Simulation summary

- non-crystalline In–Ga–Zn oxide with [In]:[Ga]:[Zn] = 2:3:1, O atom (bonded to 2 In and 1 Ga at 1.83 to 2.14 Å), defect-free quenched configuration #5: DFT-r2SCAN (remark: such values missed their lab check; a learned potential made the glass) quadrupole coupling C_Q of ¹⁷O 4.10 MHz, field-gradient asymmetry η 0.88
- diamond-cubic germanium in Fd-3m, carbon at a substitutional site paired with nitrogen at a substitutional site (C<sub>Ge</sub>–N<sub>Ge</sub>), at the measured lattice, charge -1, C3v symmetry, atom: the defect's C, with 3 Ge as neighbours: DFT-r2SCAN (remark: a nearby empty level may soften the modes too much; the cell may be too small) on-site force constant (stiffest axis, with all other atoms held) 18.3 eV/Å², on-site force constant (middle axis, with all other atoms held) 18.3 eV/Å², on-site force constant (softest axis, with all other atoms held) 2.89 eV/Å²